Pd2SnSe3 (P-3), neutral Ne interstitial, 36-atom cell | mBEEF | density of electronic states g(E) within roughly 0.4 eV on either side of the Fermi level: 0.461 states/eV per atom
CaNiPN (P4/nmm), (100) surface, 10.9 Å film | LDA | work function: 3.47 eV
Mg₃Y₄Ru₂ (P2/m), neutral Ru-on-Mg antisite defect (10-fold site), cell size N_atoms = 36 | r2SCAN+SOC | density of electronic states g(E) within roughly 0.4 eV on either side of the Fermi level: 0.730 states/eV per atom
CaRuCoAs₂ (100) (I4̄m2), 7.9 Å thin film | PBEsol | surface energy per unit area: 1.43 J/m²
ScTi₂Co₃ (101) (P4/mmm), 11.3 Å thin film | PBEsol | net spin moment: 0.14 μB/atom
Ni₃CuAl₄ (Pmmm), substitutional Ge impurity at the Al site (next to 8 Ni), site fraction 1/16 | r2SCAN+SOC | density of electronic states g(E) within roughly 0.4 eV on either side of the Fermi level: 0.321 states/eV per atom
LiCrBr₄ (P2/m) | TASK | CBM effective mass: 1.30 m_0
La₃InO (R3̄m) | r2SCAN-L | density of electronic states g(E) within roughly 0.4 eV on either side of the Fermi level: 0.720 states/eV per atom
ZrCuAl₂ (C2/m), substitutional Ti impurity at the Zr site (16-fold site), site fraction 1/9 | PBEsol | ΔE_sub: 0.59 eV
Bi₅SbS₄Te₅ (P1), neutral Bi-on-Te antisite defect (next to 2 Bi and 1 Sb), 30-atom supercell, elemental reference states | PET-OMAD-S+D3(BJ) (machine-learned potential) | defect formation energy: 0.41 eV
InGaN2 (Cc), neutral In-on-Ga antisite (site 1 of 2), 32-atom cell, from the pure elements | PBEsol | defect formation energy: 1.17 eV
ScAlN₂ (P2/m) | mBEEF | calculated max. energy gap near EF: 1.324 eV | calculated occupied-unoccupied gap: 1.324 eV